rhombohedral Sc2Fe3Co (R-3m) was studied in r2SCAN, where its crystallographic density D_x equals 6.05 g/cm^3, its energy above the lowest-energy combination of other phases equals -19 meV atom⁻¹, its cohesive energy equals 4.71 eV atom⁻¹ and its DOS(E_F) equals 0.32 per eV per atom.
rhombohedral In3Se2 (R-3m) was studied in r2SCAN+rVV10, where its crystallographic density D_x equals 5.83 g/cm^3, its energy above the lowest-energy combination of other phases equals 140 meV atom⁻¹, its cohesive energy equals 3.05 eV atom⁻¹ and its DOS(E_F) equals 0.27 per eV per atom.
Within r2SCAN, sulvanite Cu3NbTe4 is found to have a crystallographic density D_x of 6.23 g/cm^3, an energy above the lowest-energy combination of other phases of -102 meV atom⁻¹ and a cohesive energy of 3.76 eV atom⁻¹.
orthorhombic CaAuIn (Pnma) was studied in r2SCAN, where its crystallographic density D_x equals 8.15 g/cm^3, its energy above the lowest-energy combination of other phases equals -44 meV atom⁻¹, its cohesive energy equals 3.40 eV atom⁻¹ and its DOS(E_F) equals 0.38 per eV per atom.
orthorhombic Y2ZnAl3 (Fmmm) was studied in r2SCAN, where its crystallographic density D_x equals 4.31 g/cm^3, its energy above the lowest-energy combination of other phases equals 14 meV atom⁻¹, its cohesive energy equals 3.96 eV atom⁻¹ and its DOS(E_F) equals 0.44 per eV per atom.
rhombohedral DyAlCO (R-3m) (without spin polarization) was studied in r2SCAN, where its crystallographic density D_x equals 6.77 g/cm^3.
monoclinic SmBi2TiNbO9 (P21) was studied in HSEsol, where its crystallographic density D_x equals 7.93 g/cm^3 and its energy above the lowest-energy combination of other phases equals -9 meV atom⁻¹.
monoclinic cobalt metavanadate was studied in r2SCAN+U, where its crystallographic density D_x equals 4.24 g/cm^3 and its energy above the lowest-energy combination of other phases equals -4 meV atom⁻¹.
Within r2SCAN+rVV10, Nd5CuBi3 (P63/mcm) is found to have a crystallographic density D_x of 9.00 g/cm^3, an energy above the lowest-energy combination of other phases of 20 meV atom⁻¹ and a DOS(E_F) of 0.87 per eV per atom.
monoclinic CaSbO2Cl (P21/m) was studied in r2SCAN+rVV10, where its crystallographic density D_x equals 4.07 g/cm^3, its energy above the lowest-energy combination of other phases equals -40 meV atom⁻¹ and its cohesive energy equals 4.74 eV atom⁻¹.
Within r2SCAN, rhombohedral Ti5Mo3 (R-3m) is found to have a crystallographic density D_x of 6.76 g/cm^3, an energy above the lowest-energy combination of other phases of 11 meV atom⁻¹, a cohesive energy of 5.12 eV atom⁻¹ and a DOS(E_F) of 1.23 per eV per atom.
Within r2SCAN+rVV10, monoclinic AgIn2AsS2 (Cm) is found to have a crystallographic density D_x of 5.15 g/cm^3, an energy above the lowest-energy combination of other phases of 52 meV atom⁻¹ and a cohesive energy of 3.41 eV atom⁻¹.
Within r2SCAN, tetragonal Fe3Co4Al (P4/mmm) is found to have a crystallographic density D_x of 7.81 g/cm^3, an energy above the lowest-energy combination of other phases of -2 meV atom⁻¹, a cohesive energy of 4.87 eV atom⁻¹ and a DOS(E_F) of 0.18 per eV per atom.
rhombohedral Mg3Si9B36C (R3m) was studied in r2SCAN, where its crystallographic density D_x equals 2.41 g/cm^3 and its cohesive energy equals 5.75 eV atom⁻¹.
Within r2SCAN, monoclinic Sc5O6 (C2/m) is found to have a crystallographic density D_x of 4.20 g/cm^3, an energy above the lowest-energy combination of other phases of 75 meV atom⁻¹, a cohesive energy of 6.81 eV atom⁻¹ and a DOS(E_F) of 0.28 per eV per atom.
Within r2SCAN, D-type erbium disilicate is found to have a crystallographic density D_x of 6.03 g/cm^3 and an energy above the lowest-energy combination of other phases of -23 meV atom⁻¹. In the lab, it shows a density of 5.82 g/cm³ (type D (monoclinic), powder, 293 K, pycnometer).